Calculated properties

- CaAg2GeS4 in I222, (100) surface, 13.5 Å film: HSE calculated band gap 1.88 eV
- tetragonal CoAl2 in P4/mmm, neutral Al self-interstitial, supercell of 24 atoms, under aluminum-rich conditions: GGA-PBEsol defect formation energy 0.98 eV
- (110)-oriented tetragonal Sc5Pt4Sn surface in P4/mmm, 9.2 Å thin film: r²SCAN+rVV10+SOC (remark: doubtful: it includes the strain energy of another functional's geometry) surface energy 1.29 J/m2
- (110)-oriented cubic MnAl surface in Pm-3m, 18.5 Å thin film: HSE work function 4.23 eV
- LiCl2 in P-1, neutral Cl vacancy (1-fold site), 24-atom cell: PBE0 calculated gap between filled and empty levels 3.391 eV, net spin moment of the cell 1 μB, largest spin moment on one atom 0.497 μB
- Pt5S3Se6Te in P3m1: GFN1-xTB (tight binding) density of states within about 0.4 eV of the Fermi level 0.296 states/eV per atom
- (100)-oriented orthorhombic CeGaO3 surface in Pnma, 5.5 Å thin film: GGA-PBEsol work function 2.73 eV
- monoclinic ScCoTiSi2 in C2/m: vdW-DF3-opt2 density of states within about 0.4 eV of the Fermi level 0.664 states/eV per atom